Simulation summary

CMoN2Nb2 (P3m1), Nb-site Sb (SbNb) (next to 3 C and 3 N), 1 in 8 by r²SCAN → substitution energy 5.35 eV
In2PtY6 (P-62m), In-site Ge (GeIn), 1 in 6 by r2SCAN+SOC → substitution energy -0.56 eV
Zr5Sn3C (P63/mcm), Pb substituting for Sn, 1 in 12 by r2SCAN+rVV10+SOC (remark: doubtful: it includes the strain energy of another functional's geometry) → substitution energy 0.61 eV
HgS2SeZn2 (P3m1), Hg-site Au (AuHg), 1 in 4 by PBEsol+D3(BJ) (remark: doubtful: it includes the strain energy of another functional's geometry) → substitution energy 1.10 eV
Cu6O8Zn (Fm-3m), Zn-site Al (AlZn), 1 in 4 by r2SCAN+rVV10 (remark: doubtful: it includes the strain energy of another functional's geometry) → substitution energy -3.71 eV
ordered TiW0.5Mo0.5Se4 (Imm2), Se-site Sb (SbSe) (site 3 of 4), 1 in 16 by rVV10 → substitution energy 1.77 eV
CHf2N3Ta2 (P-3m1), Ta-site Mo (MoTa), 1 in 8 by HSE → substitution energy 1.53 eV
cubic InN, In-site Nb (NbIn), 1 in 16 by LAK (remark: doubtful: it includes the strain energy of another functional's geometry) → substitution energy -0.87 eV
In4HgTe3 (P2/c), As substituting for Te (site 2 of 3), 1 in 12 by HSE (remark: doubtful: it includes the strain energy of another functional's geometry) → substitution energy 0.61 eV
stannite Cu2HgSnSe4 (I-42m), Ag substituting for Cu, 1 in 8 by PET-OMAD-S (machine-learned potential) → substitution energy 0.27 eV
IrMo3 (Pm-3n), Mo-site Cd (CdMo), 1 in 24 by GGA-PBEsol → substitution energy 1.53 eV
IrLa2O2P2Rh (P-4m2), Rh-site Mo (MoRh), 1 in 4 by r2SCAN+rVV10 (remark: doubtful: it includes the strain energy of another functional's geometry) → substitution energy -0.57 eV
CNTi3Zn (P-3m1), C-site B (BC), 1 in 8 by GGA-PBEsol → substitution energy 1.46 eV
cubic perovskite BaNbO3 (Pm-3m), Ge substituting for Nb, 1 in 8 by MS-PBEl (remark: doubtful: it includes the strain energy of another functional's geometry) → substitution energy 4.15 eV
PtZn3 (Pm-3m), Pt-site Cu (CuPt), 1 in 8 by optB88-vdW (remark: doubtful: it includes the strain energy of another functional's geometry) → substitution energy 1.30 eV
Ga2LaSc2 (I4/mmm), Sc-site Ta (TaSc), 1 in 10 by r2SCAN+SOC (remark: doubtful: it includes the strain energy of another functional's geometry) → substitution energy 1.23 eV